Calculated properties

c-In$_{2}$O$_{3}$, S$_{\mathrm{O}}$, C1 geometry, q = 0 / r²SCAN / average S–In bond length over 3 bonds to the defect S 2.399 Å / total magnetic moment (spin contribution) 0 μ_B